orthorhombic ordered Zr2ZnIn0.25Ga0.75 (Immm), -3% biaxial strain in the (010) plane / r2SCAN / volume 18.5 Å³ per atom
rhombohedral SnPb3Se4 (R-3m) / GFN1-xTB (tight binding) / volume 25.0 Å³ per atom
MnAl3 (P42/mnm) / BLYP / net moment 0.25 μB per atom
trigonal V2Pd3S8 (P-3m1) / HSE06+D3(BJ) / volume 21.2 Å³ per atom
orthorhombic ordered Mg1.5Zn0.5Pd (Cmmm) / TM / calculated band gap 0.00 eV
triclinic C16H4Cl4N4 (P-1) / rVV10 / mean electron mass 4.11 electron masses
tetragonal Zr3Ca4O10 (I4/mmm), at 4 GPa / r2SCAN+rVV10 / mean electron mass 0.53 electron masses
monoclinic TaLaBa2O6 (C2/m), +1% uniaxial strain along [100] / HSE06 / calculated band gap 5.09 eV
GePbC (P-3m1) / r2SCAN+rVV10 / density 8.016 g/cm³ / mean distance to the nearest neighbour 2.086 Å / lattice constant a 3.819 Å / lattice constant c 9.572 Å / mean distance from the Pb site to its 3 nearest neighbours 2.353 Å
Ta2Re2Se5Te3 (P3m1) / GAM / net moment 0.07 μB per atom
tetragonal AgTi2 (I4/mmm), -0.75% uniaxial strain along [001] / PBEsol / calculated band gap 0.00 eV
PbRhO3 (P63/mmc) / PBEsol (remark: doubtful: two programs disagree under PBEsol) / refractive index at 193 nm 1.481